First-principles data

| Formula | Case | Method | Remark | Zr 3d5/2 core-level shift with respect to the substrate line [eV] |
|---|---|---|---|---|
| OH-terminated m-ZrO2(-111) (4.5 bridging OH nm⁻²) | surface Zr atom (bonded to 6 O, and to N of the adsorbate; 1.7 Å below the adsorbate-free surface's top heavy atom) beside the adsorbed product of the step OH* + aniline → NHPh* + H2O, surface coverage 0.75 nm⁻² | HSE06 ΔSCF on r²SCAN+rVV10 geometries | its lab check passed, but had no case like this; the product may have lower forms; less sure for a transition metal in a compound | -0.35 |